DFT results

At the DFT-r2SCAN level, CsNa2CuO2 in Pnnm shows an O-site Vzz of 5.47 ×10²¹ V/m², a (Vxx − Vyy)/Vzz at the O site of 0.03, a magnitude of the O quadrupole coupling constant of 3.39 MHz and a highest nuclear quadrupole resonance frequency of oxygen of 1.02 MHz.
According to DFT-r2SCAN, Zn2La3Si3 in Cmcm has a Zn-site Vzz of 1.67 ×10²¹ V/m², a (Vxx − Vyy)/Vzz at the Zn site of 0.45, a magnitude of the Zn quadrupole coupling constant of 4.94 MHz and a highest nuclear quadrupole resonance frequency of zinc of 1.43 MHz.
According to r2SCAN+U, Fe2LiKCs4F12 in R-3m has a K-site Vzz of -0.33 ×10²¹ V/m², a (Vxx − Vyy)/Vzz at the K site of 0.00, a magnitude of the K quadrupole coupling constant of 0.481 MHz, a highest nuclear quadrupole resonance frequency of potassium of 0.241 MHz, a Li-site Vzz of 0.095 ×10²¹ V/m² and a (Vxx − Vyy)/Vzz at the Li site of 0.00.
At the DFT-r2SCAN level, Ag4Sb3S8 in R-3m shows a Sb-site Vzz of 4.58 ×10²¹ V/m², a (Vxx − Vyy)/Vzz at the Sb site of 0.06, a magnitude of the Sb quadrupole coupling constant of 60.1 MHz and a highest nuclear quadrupole resonance frequency of antimony of 18.0 MHz.
At the DFT-r2SCAN level, MnCuS2 in Pmma shows a Cu-site Vzz of 7.04 ×10²¹ V/m², a (Vxx − Vyy)/Vzz at the Cu site of 0.41, a magnitude of the Cu quadrupole coupling constant of 37.4 MHz, a highest nuclear quadrupole resonance frequency of copper of 19.3 MHz, a Mn-site Vzz of -2.58 ×10²¹ V/m² and a (Vxx − Vyy)/Vzz at the Mn site of 0.23.
According to DFT-r2SCAN, RhHg2 in P4/mmm has a Rh-site Vzz of -5.92 ×10²¹ V/m² and a (Vxx − Vyy)/Vzz at the Rh site of 0.00.
According to DFT-r2SCAN, Ga3RuY2 in P63/mmc has an Y-site Vzz of 6.38 ×10²¹ V/m², a (Vxx − Vyy)/Vzz at the Y site of 0.00, a Ru-site Vzz of 2.82 ×10²¹ V/m², a (Vxx − Vyy)/Vzz at the Ru site of 0.00, a magnitude of the Ru quadrupole coupling constant of 31.3 MHz and a highest nuclear quadrupole resonance frequency of ruthenium of 9.40 MHz.
At the DFT-r2SCAN level, CuBa4Sb3O12 in Im-3m shows a Ba-site Vzz of -2.62 ×10²¹ V/m², a (Vxx − Vyy)/Vzz at the Ba site of 0.00, a magnitude of the Ba quadrupole coupling constant of 15.0 MHz, a highest nuclear quadrupole resonance frequency of barium of 7.48 MHz, a Cu-site Vzz of 0.00 ×10²¹ V/m² and a Sb-site Vzz of -24.4 ×10²¹ V/m².
According to DFT-r2SCAN, GaPt4Ca2Si3 in P-4m2 has a Ca-site Vzz of 1.35 ×10²¹ V/m², a (Vxx − Vyy)/Vzz at the Ca site of 0.10, a magnitude of the Ca quadrupole coupling constant of 1.33 MHz, a highest nuclear quadrupole resonance frequency of calcium of 0.285 MHz, a Ga-site Vzz of -3.26 ×10²¹ V/m² and a (Vxx − Vyy)/Vzz at the Ga site of 0.00.
At the DFT-r2SCAN level, Cd2HgF6 in P42/mnm shows a Cd-site Vzz of 5.80 ×10²¹ V/m² and a (Vxx − Vyy)/Vzz at the Cd site of 0.20.
At the r2SCAN+rVV10 level, K6CdBr8 in Fm-3m shows a K-site Vzz of 0.98 ×10²¹ V/m², a (Vxx − Vyy)/Vzz at the K site of 0.63, a magnitude of the K quadrupole coupling constant of 1.42 MHz, a highest nuclear quadrupole resonance frequency of potassium of 0.757 MHz and a Cd-site Vzz of 0.00 ×10²¹ V/m².
At the r2SCAN+rVV10 level, AgYSrTe3 in Cmcm shows an Y-site Vzz of 2.05 ×10²¹ V/m² and a (Vxx − Vyy)/Vzz at the Y site of 0.63.